1. aqueous-phase scission of the silicon–germanium bond in SiH2(GeH3)-GeH3 (a molecular model for SiGe) by the F⁻ ion, 2 further explicit waters, etchant at 1 mol/L, associative path: LC-ωPBE-D3(BJ)/SMD//B3LYP-D4 (remark: this method missed its lab check; no saddle was found, so a constrained structure stands in for it; in ωB97M-V/SMD it lies below a neighboring minimum, so is no barrier from that side) Gibbs free energy of TS2 (Si–Ge bond cleavage) relative to the separated reactants at 25 °C 77.0 kJ mol⁻¹
2. Si2 Ti1 (space group Cmcm), (100) cleavage, C49 structure, axes a < c < b, a cut that shares one atomic plane's atoms between the two sides, with 1 Ti and 1 Si per cell outermost on one side and 1 Ti and 3 Si per cell on the other: r2SCAN meta-GGA (remark: not checked against measurements; r2SCAN probably overstates the clean faces' magnetism) relaxed W_sep (1×1 cell, total for the two surfaces) 4.09 J m⁻²
3. O-doped 4H-SiC (P6₃mc, 3.0×10²¹ cm⁻³, 6.25% of C sites substituted), periodic array of neutral dopants, site beside 4 Si (hexagonal), at the undoped r2SCAN lattice, third-lowest competing form, moved to the site beside 4 Si (quasi-cubic), site symmetry m: r2SCAN meta-GGA (remark: not checked against measurements) energy relative to the preferred form with site symmetry m 0.94 eV, average first-shell distance around oxygen 2.021 Å, distance from O to its closest neighboring atom 1.704 Å, maximum O–ligand bond length 2.500 Å, magnitude of the O off-centring from the lattice site 0.70 Å
4. hydroxylated monoclinic HfO2(-111), with 2.3 terminal OH and 2.3 bridging OH per nm², band of the O-H stretch of OH bonded to Hf (one mode per cell) at the reacting site before the step O-H* + SiH3(NSi2H6) → O-SiH3* + disilazane, 1.3 nm² cell: r²SCAN+rVV10 (remark: such values missed their lab check in r2SCAN+rVV10) harmonic wavenumber 3809 cm⁻¹, anharmonic vibrational frequency in the Morse approximation 3623 cm⁻¹, harmonic vibrational frequency upon H-to-D isotopic substitution 2772 cm⁻¹
5. unsupported (001) nanosheet comprising 6 cationic layers of antipolar Pbca-Hf0.5Zr0.5O2, indexed on a 10.0 × 5.2 × 5.1 Å cell, Hf and Zr in alternate planes, bare, doped with 1 Si for Hf per 53 Å² cell, dopants in the outermost cation layer: PBEsol on r²SCAN+rVV10 geometries (remark: not checked against measurements) Si solution energy E_sol (α-cristobalite as source, monoclinic HfO2 as by-product) -0.406 eV per Si, doping-induced shift of the dopant-side vacuum level relative to the far-side vacuum level 0.16 eV
6. Hf(HCl)Cp2(NH)Cl adsorbed on Hf/N-terminated HfN(100): rev-vdW-DF2 (remark: an adsorbate's ring lies on the surface, and has nearly left its metal) net charge of the adsorbed species by Bader analysis -2.05 e, ΔΦ (after minus before adsorption) at one adsorbate per 1.54 nm² 0.08 eV, highest harmonic wavenumber of the adsorbate 3412 cm⁻¹
7. wurtzite ZnO, Li(Zn)–Li(Zn), charge -1, spin 1/2, about C1 symmetry: HSE06 hybrid DFT total net spin on lithium atoms 0.01 electrons, total net spin on oxygen atoms 0.98 electrons, total net spin on zinc atoms 0.01 electrons
8. H2* → 2 H* on N(CH3)2-precovered Mo(321) (3.6 N(CH3)2/nm²), 1.11 nm² cell: harmonic transition-state theory on r²SCAN+rVV10//rev-vdW-DF2 (remark: the same calculation in rev-vdW-DF2 missed its lab check on clean surfaces' barriers) log10(k_rev/s⁻¹) at 300 °C, per site at unit coverages 0.4, log10 of the probability of reaction per impinging gas molecule at 300 °C, provided the layer does not block it 0.0
9. As dangling bond (backed by one Al, one Ga and one In) with added S near the interface of Al2O3 on As-terminated In0.5Ga0.5As(001), 0.8 Å into the In0.5Ga0.5As from interface 2, the lower As-terminated (001) face of In0.5Ga0.5As against Al2O3: HSE06 hybrid DFT (remark: one site in one model; shallow levels aren't counted; a lower structure may be missing; the passivant also bonds to other atoms; a nearby site is lower; a lower state of another sort isn't counted) stable defect charge at EF − EV = 0, with EV that of In0.5Ga0.5As 0.00 e, q (EF at In0.5Ga0.5As CBM) -1 e
10. reaction 5 MoCl5(g) + 37 SiHCl3(g) → Mo5Si3(s) + 34 SiCl4(g) + 37/2 H2(g): optB88-vdW//rev-vdW-DF2 (remark: this method missed its lab check, putting depositions too far uphill) electronic energy of reaction -16.28 eV, reaction free energy at 200 °C with each gas at 1 bar -18.97 eV, reaction free energy at 300 °C with each gas at 1 bar -19.38 eV, reaction free energy at 400 °C with each gas at 1 bar -19.80 eV
11. NH2- and H-passivated Si(100)-2×1 (one of each per dimer, NH2 lining one side of the row and H the other), surface Si atom (bonded to H and 2 Si, and to F of the adsorbate; 1.6 Å below the adsorbate-free surface's top heavy atom) beside reacted SF6 (split into F4S (with no bond to the surface) and 2 × F (on Si)), coverage 0.85 per nm²: r²SCAN ΔSCF on r²SCAN+rVV10 geometries (remark: its lab check passed, but had no case like this; other products may be lower) Si 2p3/2 BE (vs. E_vac of the adsorbate-free surface, one-point calibration to experiment) 104.68 eV, ΔEB(Si 2p3/2) relative to the substrate line 1.44 eV, initial-state component of the Si 2p3/2 binding energy shift with respect to the substrate line 0.80 eV, Si 2p3/2 final-state shift vs. the substrate line 0.64 eV
12. bare Ge(100), with buckled dimers (p(2×2)), O atom (in CO; bonded to C) of reacted W(CO)6 (split into C5O5W (on Ge) and CO (on Ge)), coverage 0.78 per nm²: HSE06 ΔSCF on r²SCAN+rVV10 geometries (remark: its lab check passed, but had no case like this; other products may be lower; less sure, as electrons probably drifted into a level that the hole pulls down) O 1s BE (vs. E_vac of the adsorbate-free surface, one-point calibration to experiment) 538.37 eV
13. interstitial N atom beneath the ZrSi2(021) surface with Si termination, axes c < a < b, the most weakly bound atom of an adsorbed layer of 4.9 N atoms/nm² (3 per cell), with the others left on the surface, most stable site 2.58 to 5.16 Å deep: r²SCAN+rVV10 on rescaled rev-vdW-DF2 geometries (remark: the same calculation in rev-vdW-DF2 missed its lab check on pure metals) energy referenced to nitrogen adsorbed on the surface 2.12 eV
14. thermal ALD of Co on Co(0001) from Co(Me-amd)2, then HCOOH, doses: 10 Pa for 2 s then 100 Pa for 10 s, with 5 s purges, Me-amd: N,N'-dimethylacetamidinate: a mean-field microkinetic model on rev-vdW-DF2 (worse than guessing on published processes) (remark: this model missed its lab check; may miss an oxide, with no Hubbard U; the model has no sink for the precursor's carbon, so any that stays limits growth; saturation is unsure, as dense layers rebuild the surface; self-limited growth, with solid C favoured) net Co loading per cycle at T = 300 °C 2.1 atoms/nm²
15. amorphous In-Zn oxide (In:Zn = 2:1), O atom (bonded to 2 In and 1 Zn; to 2 In and 2 Zn without the defect; 3.46 Å from the defect) at interstitial H (charge +1; as a hydroxyl; nearest metals Zn at 2.4 Å, In at 2.6 Å, In at 2.8 Å, In at 2.8 Å and In at 3.4 Å): HSE06 on r²SCAN geometries (remark: such values missed their lab check; a learned potential made the glass; includes a lasting rearrangement of the glass) ¹⁷O C_Q 5.10 MHz
16. zinc-blende BN, Ca(B) defect: HSE06 hybrid DFT (remark: the host's gap may be too narrow; not converged with the cell's size; not checked against measurements) ε(0/-) − Ev 1.43 eV, Ec − ε(0/-) 4.36 eV
17. gaseous TiF3(NH3), name: amminetrifluorotitanium: PBE0-D3(BJ)//ωB97X-D3(BJ) (remark: not checked against measurements; a ground state's spin is unsure; this method's vertical and adiabatic electronic energies are in an impossible order, so at least one is poor) adiabatic electron affinity (optimised anion fragmented but still loosely held together) 0.14 eV
18. hydroxylated (101) face of α-cristobalite SiO2 with 4.9 OH nm⁻² present as single silanols, band of the rock of CH3 bonded to N (the 3rd highest in wavenumber of 4 such; 5 modes per cell) at the reacting site after the step O-SiMe3* + SiH(NMe2)3 → O-SiH(NMe2)2* + SiMe3(NMe2) (earlier: SiMe3(NMe2) binds at O-H and loses NMe2 as HNMe2), 1.6 nm² cell: r²SCAN+rVV10 (remark: not checked against measurements; the product may have lower forms) IR intensity per cell from the dynamic dipole normal to the surface 120 km/mol
19. rutile GeO2 (space group P42/mnm), N on O's site next to a vacancy of O, charge 0, spin 1/2, about C2v symmetry, nucleus: Ge with 5 O at 1.83 to 1.87 Å, with the most spin: HSE06 hybrid DFT (remark: this charge is never the stable one; the sign means little, as η is near 1) ⁷³Ge NQCC (eQV_zz/h) 18.4 MHz, EFG asymmetry (Vxx − Vyy)/Vzz 0.98
20. gaseous GaCl2(StBu), name: (tert-butanethiolato)dichlorogallium: binary-encounter-Bethe (BEB) theory on G0W0 levels//ωB97X-D3(BJ) (remark: not checked against measurements) electron energy E_max at peak ionization cross section 70 eV
21. CH2OH adsorbed on the (211) face of iridium with an existing adlayer of 1.6 acac/nm², 1.82 nm² cell, acac: acetylacetonate: RPBE//rev-vdW-DF2 (remark: the same calculation in rev-vdW-DF2 missed its lab check on clean surfaces; an adsorbed state may be short-lived; the layer has a lower arrangement that the search missed; the search may have missed a lower arrangement of the layer; the clean surface's cell may differ in width) ΔE_ads relative to the clean surface (positive = weaker adsorption) 0.12 eV
22. the reaction AlHCl* → AlCl* + H* on Al-terminated NiAl(100): harmonic transition-state theory on RPBE//rev-vdW-DF2 log10(k1/s⁻¹), forward step, T = 200 °C 9.9, log10(k1/s⁻¹), forward step, T = 300 °C 10.5, log10(k1/s⁻¹), forward step, T = 400 °C 10.9, log10(k_rev/s⁻¹) at 300 °C, per site at unit coverages 7.1
23. monoclinic ZrO2, Ga(Zr) defect, charge 0, spin 1/2, about C1 symmetry, nucleus: Zr with 7 O at 2.05 to 2.29 Å, 2.29 Å from the atom with the most spin: HSE06 hybrid DFT (remark: a lower, rearranged state exists; the isotropic part is numerically unsure by about 3 MHz; the isotropic part lacks core polarization) ⁹¹Zr Fermi contact term A_iso 9.11 MHz
24. wurtzite GaN (space group P63mc), F on N's site next to S on N's site, net spin 0 μB at charge +3 and 1 μB at charge +2, in a metastable form at charge +3: HISS (remark: one charge is never the lowest (negative U); the pair isn't bound at some charges; this method missed its lab check) ε(3+/2+) − Ev 2.57 eV, Ec − ε(3+/2+) 1.49 eV